Simulation summary

- ditin trioxide in R$\bar{3}$, #148, under biaxial strain of -1.2% in the (0001) plane: r2SCAN+rVV10 energy difference ΔE with respect to the unstrained lattice 3.069 meV per atom, ⟨σ$_∥$⟩ (tension positive) -2.466 GPa
- Ag$_2$BaSiSe$_4$ in I$\bar{4}$2m, #121, +1.5% (001) biaxial strain, out-of-plane dimension fixed: MS-B86bl energy difference ΔE with respect to the unstrained lattice 3.834 meV per atom, ⟨σ$_∥$⟩ (tension positive) 1.510 GPa
- PdSrSb in P$\bar{6}$m2, #187, +3% axial strain along [1$\bar{1}$00] at fixed cross-section: HSE (remark: doubtful) energy difference ΔE with respect to the unstrained lattice 7.782 meV per atom
- AlGaN$_2$ in Pmmn, #59, [010], [001] shear strain component = +4.5%: PET-OMAD-S (machine-learned potential) energy difference ΔE with respect to the unstrained lattice 13.47 meV per atom, shear stress 10.95 GPa